Simulation summary

Task: estimate the DFT-PBE result for trigonal TiYAl₂O₆ (space group P3̄m1) (shear strain of +2.25% between the [11̄00] and [0001] directions) (remark: doubtful: the average over energy may be far from the value at the Fermi level itself, and can even change the other way).
Answer: density of states within about 0.2 eV of the Fermi level 0.267 states/eV per atom